Mo3Al2GeSi3 (space group C2)
functional: r²SCAN+rVV10
calculated density: 6.53 g/cc
formation energy ΔEcp relative to the most competing phases: 22 meV per atom
cohesive energy per atom: 5.27 eV per atom
electronic density of states at the Fermi level N(EF): 0.52 per eV per atom

Mg-Ni-Rh compound Mg₃NiRh₂ (space group Cmmm)
functional: PBEsol
calculated density: 6.52 g/cc
formation energy ΔEcp relative to the most competing phases: 21 meV per atom
electronic density of states at the Fermi level N(EF): 0.47 per eV per atom